Calculated properties

We ran PBEsol+SOC on the (100) surface of β-RbCrCl3 (space group C2/m) (6.0 Å film) (remark: not the ground state; doubtful: it includes the strain energy of another functional's geometry) and found that its surface energy σ is 0.12 J m-2.
We ran PBEsol on the α-copper(II) orthovanadate (001) surface (12.1 Å thin film) (remark: doubtful) and found that its surface energy σ is 0.40 J m-2.
We ran PBEsol on the (112̄0) face of scandium indium sulfide Sc₂InS (space group R3m) (5.3 Å thin film) and found that its surface energy σ is 1.19 J m-2.
When the (110) face of Pt-Ni compound PtNi₄ (space group I4/m) (4.0 Å thin film) is calculated with HSE06 (remark: doubtful: it includes the strain energy of another functional's geometry), the surface energy σ is 1.77 J m-2.
We ran r2SCAN on the (100) face of Mg-La-Zn compound Mg₂LaZn₄ (space group I4/mmm) (6.9 Å thin film) and found that its surface energy σ is 1.13 J m-2.
When the (101̄1) face of Ba-Mg-Ag-Ga compound BaMg₂Ag₂Ga₂ (space group R3̄m) (11.6 Å thin film) is calculated with BLYP (remark: doubtful: it includes the strain energy of another functional's geometry), the surface energy σ is 0.68 J m-2.
When the (110) face of hafnium titanium aluminum nitride HfTi₂AlN (space group Cmcm) (8.9 Å thin film) is calculated with r²SCAN+SOC (remark: doubtful: it includes the strain energy of another functional's geometry), the surface energy σ is 2.44 J m-2.
When the (110) surface of SrH4N2 (space group I41/amd) (5.8 Å film) is calculated with LDA (remark: doubtful: it includes the strain energy of another functional's geometry), the surface energy σ is 0.49 J m-2.
We ran r2SCAN on the YTlSeTe (112̄0) surface (space group P6̄m2) (10.5 Å thin film) and found that its surface energy σ is 0.52 J m-2.
We ran PBEsol on the (10-10) surface of Ru5Rh (space group R32) (6.7 Å film) and found that its surface energy σ is 3.69 J m-2.
When the Zn₅S₂SeTe₂ (010) surface (space group Cm) (4.0 Å thin film) is calculated with LDA (remark: doubtful: it includes the strain energy of another functional's geometry), the surface energy σ is 0.45 J m-2.
We ran EAM (force field) on the (11-20) surface of NiAgCu2 (space group R3m) (6.6 Å film) and found that its surface energy σ is 1.38 J m-2.
When the (100) face of Pd-Au-Cu compound Pd₃Au₃Cu₂ (space group Immm) (3.9 Å thin film) is calculated with rev-vdW-DF2 (remark: doubtful: it includes the strain energy of another functional's geometry), the surface energy σ is 1.71 J m-2.
We ran r2SCAN on the (100) face of rubidium potassium platinum oxide RbK₂PtO₄ (space group I4̄m2) (9.5 Å thin film) and found that its surface energy σ is 0.59 J m-2.
We ran r²SCAN+D3(BJ)-ATM+SOC on the (112̄0) face of tantalum vanadium boride TaVB₄ (space group P6/mmm) (6.1 Å thin film) and found that its surface energy σ is 3.11 J m-2.
When the (100) face of rubidium magnesium silver telluride RbMgAgTe₂ (space group I4̄m2) (9.0 Å thin film) is calculated with r2SCAN (remark: doubtful: the cells may differ in a second way, such as a distortion that only some of them made, so their differences needn't come from the stated change), the surface energy σ is 0.36 J m-2.
We ran r2SCAN on the (101) surface of OsAl2 (space group I4/mmm) (8.9 Å film) and found that its surface energy σ is 2.68 J m-2.
We ran r2SCAN on the (101) face of V-Mo-Mn compound V₄MoMn₅ (space group P4/mmm) (11.2 Å thin film) and found that its surface energy σ is 3.65 J m-2.
We ran r2SCAN on the perovskite calcium ruthenium trioxide (001) surface (7.9 Å thin film) and found that its surface energy σ is 1.42 J m-2.
We ran HSE06 on the (100) face of W-Ir compound WIr₃ (space group Pmmn) (8.7 Å thin film) (remark: doubtful: it includes the strain energy of another functional's geometry) and found that its surface energy σ is 3.02 J m-2.
We ran r2SCAN on the (100) surface of Li2EuGeS4 (space group I-42m) (16.2 Å film) and found that its surface energy σ is 0.50 J m-2.
We ran optB88-vdW on the (110) face of Pd-Au-Ag compound Pd₂Au₂Ag₃ (space group C2/m) (11.0 Å thin film) (remark: doubtful: it includes the strain energy of another functional's geometry) and found that its surface energy σ is 1.46 J m-2.
We ran r2SCAN on the CaZnPH (112̄0) surface (space group R3̄m) (6.0 Å thin film) and found that its surface energy σ is 0.85 J m-2.
When the (010) surface of TiAl5 (space group C2/m) (8.5 Å film) is calculated with HSE06 (remark: doubtful: it includes the strain energy of another functional's geometry), the surface energy σ is 0.86 J m-2.